DFT results

Q: What does HSE06 give for the (11-20) surface plane of YScPd4Sn2 [R-3m, No. 166] (4.6 Å thick film) (remark: doubtful: it includes the strain energy of another functional's geometry)?
A: The surface formation energy is 1.09 J m⁻².

Task: estimate the HSE06 result for TiNb3MoNi [I4/mmm, No. 139].
Answer: electronic density of states near the Fermi level (within about 0.4 eV) 0.693 states/eV per atom

Q: What does HSEsol give for the (100) surface of In2Al3P5 [C2] (8.9 Å film)?
A: The electron affinity is 3.54 eV.

Task: estimate the PBEsol result for the (10-10) surface plane of Zr3Rh2PdAl3 [P-62m, No. 189] (12.3 Å thick film).
Answer: vacuum work function 3.97 eV

Task: estimate the HSE06 result for a tellurium-for-arsenic substitution (Te_As) (site 1 of 2) in In2Ga2PAs3 [C2, No. 5] (1/12 substitution).
Answer: calculated HOMO-LUMO gap 0.000 eV

Task: estimate the HSE06 result for a hafnium-for-tantalum substitution (Hf_Ta) (12-fold site) in Ta3B2 [P4/mbm, No. 127] (1/24 substitution) (remark: doubtful: the average over energy may be far from the value at the Fermi level itself, and can even change the other way).
Answer: electronic density of states near the Fermi level (within about 0.4 eV) 0.238 states/eV per atom

Task: estimate the r2SCAN result for a manganese-for-iron substitution (Mn_Fe) in La2FeAlO6 [C2/m, No. 12] (1/4 substitution) (remark: not the ground state).
Answer: total spin magnetic moment of the cell 19 μ_B and largest local magnetic moment (spin contribution) 4.039 μ_B

Q: What does r2SCAN give for the (001) surface plane of Ta2WGe6 [C222, No. 21] (13.4 Å thick film)?
A: The vacuum work function is 4.30 eV.

Task: estimate the SG4 result for a neutral vacant titanium site (Va_Ti) in Zr2TiAu [P4/mmm, No. 123] (32-atom host supercell).
Answer: electronic density of states near the Fermi level (within about 0.4 eV) 0.987 states/eV per atom

Task: estimate the r2SCAN result for a neutral phosphorus-on-rhodium antisite defect (P_Rh) in CaRhCoP2 [I-4m2, No. 119] (25-atom host supercell).
Answer: electronic density of states near the Fermi level (within about 0.4 eV) 0.422 states/eV per atom, spin polarization near the Fermi level 3.83 %, total spin magnetic moment of the cell 5.256 μ_B and largest local magnetic moment (spin contribution) 1.129 μ_B

Task: estimate the r2SCAN result for Cu4MnNiGe2S8 [Amm2, No. 38] (remark: doubtful: it includes the strain energy of another functional's geometry).
Answer: E_f -0.51 eV atom⁻¹

Q: What does PBEsol give for the (100) surface plane of Nb2CN [Imm2, No. 44] (7.4 Å thick film)?
A: The surface formation energy is 3.05 J m⁻².

Task: estimate the HSE06 result for the (101) surface plane of Hf4ZrCo5 [P4/mmm, No. 123] (9.2 Å thick film) (remark: doubtful: it includes the strain energy of another functional's geometry).
Answer: surface formation energy 2.65 J m⁻²

Q: What does PBEsol give for the (10-10) surface of NiAl6 [R-3] (10.5 Å film)?
A: The electronic density of states near the Fermi level (within about 0.2 eV) is 0.396 states/eV per atom.

Task: estimate the SCAN+rVV10 result for a bismuth-for-selenium substitution (Bi_Se) in hexagonal zinc selenide (1/18 substitution).
Answer: calculated largest gap near EF 1.067 eV and calculated HOMO-LUMO gap 0.000 eV
When undoped ZnSe (wurtzite, P63mc) is measured, the band gap is 2.83 eV (300 K, direct).

Task: estimate the r2SCAN result for Hf3VCN3 [Amm2, No. 38].
Answer: lattice constant a 3.176 Å, b-axis length 9.004 Å and lattice constant c 6.320 Å

Task: estimate the PBEsol result for the (001) surface plane of Co4InS8 [F-43m, No. 216] (4.8 Å thick film).
Answer: mean distance to the closest neighbouring atom 2.189 Å, slab thickness between the outermost nuclei 2.764 Å and shortest interatomic distance d_min 2.130 Å

Q: What does HSE12 give for an aluminum-for-iron substitution (Al_Fe) in FeCo3PtNi3 [R-3m, No. 166] (1/4 substitution)?
A: The electronic density of states near the Fermi level (within about 0.4 eV) is 0.248 states/eV per atom, the spin polarization near the Fermi level is -24.47 %, the total spin magnetic moment of the cell is 45.02 μ_B and the largest local magnetic moment (spin contribution) is 3.442 μ_B.

Q: What does MS-PBEl give for Zn substituting for Al in LaScAl2 [P4/mmm] (25% Zn)?
A: The electronic density of states near the Fermi level (within about 0.4 eV) is 0.595 states/eV per atom.

Task: estimate the HSE06 result for the (001) surface plane of Rh2WO6 [P42/mnm, No. 136] (13.5 Å thick film) (remark: doubtful: this k-mesh is coarse for a metal).
Answer: E_vac − E_VBM 4.36 eV

Task: estimate the PBEsol result for Co7Cu3 [P3m1, No. 156].
Answer: E_f 0.05 eV atom⁻¹

Q: What does rev-vdW-DF2 give for a phosphorus-for-selenium substitution (P_Se) in Hf3S4SeTe [Cm, No. 8] (1/4 substitution)?
A: The calculated HOMO-LUMO gap is 0.000 eV.

Q: What does MS1 give for a germanium-for-silicon substitution (Ge_Si) in Ca2Pd3Si [R-3m, No. 166] (x_Ge = 12.5%)?
A: The electronic density of states near the Fermi level (within about 0.4 eV) is 0.346 states/eV per atom.

Task: estimate the r2SCAN result for LaY4Bi4Sb [Immm, No. 71].
Answer: D_calc 7.465 g cm⁻³, mean distance to the closest neighbouring atom 3.160 Å, lattice constant a 4.503 Å, b-axis length 6.378 Å, lattice constant c 22.50 Å and average bond length from La to its 6 closest atoms 3.238 Å

Q: What does PET-OMAD-S (machine-learned potential) give for the (110) surface plane of Ti2WCu [P4/mmm, No. 123] (6.7 Å thick film)?
A: The surface formation energy is 2.22 J m⁻².

Q: What does SCAN+rVV10 give for the (110) surface plane of Sr2CaBN3 [P4/mmm, No. 123] (13.0 Å thick film)?
A: The calculated minimum direct energy gap is 1.168 eV.

Task: estimate the optB88-vdW result for the (11-20) surface plane of TiNbCAs [P-6m2, No. 187] (8.1 Å thick film).
Answer: vacuum work function 3.98 eV

Task: estimate the vdW-DF result for a mercury-for-zinc substitution (Hg_Zn) (next to 1 Pd and 9 Zn) in LaPdZn11 [P-1, No. 2] (1/22 substitution) (remark: doubtful: it includes the strain energy of another functional's geometry).
Answer: ΔE_sub 0.38 eV

Task: estimate the optB88-vdW result for a neutral Br vacancy in Li2HgBr4 [P-42m] (28-atom cell, from the pure elements) (remark: doubtful: it includes the strain energy of another functional's geometry).
Answer: formation energy 2.63 eV

Task: estimate the PBEsol result for the (001) surface plane of WIrCo2 [Cmcm, No. 63] (8.3 Å thick film).
Answer: surface formation energy 3.05 J m⁻²

Q: What does HSE12+SOC give for the (001) surface of WMo2Si6 [Fmmm] (20.3 Å film)?
A: The calculated energy band gap is 0.00 eV.

Task: estimate the r2SCAN+rVV10 result for an aluminum-for-silicon substitution (Al_Si) in Sc5SiS4 [I4/m, No. 87] (1/4 substitution).
Answer: ΔE_sub 1.80 eV